Calculated properties

RPBE gives N₂ adsorbate on a clean TiN(100) substrate (coverage 0.86 per nm², intact) (remark: the program warned about an electronic state) a min. d(N–Ti), adsorbate N to surface Ti of 2.25 angstrom.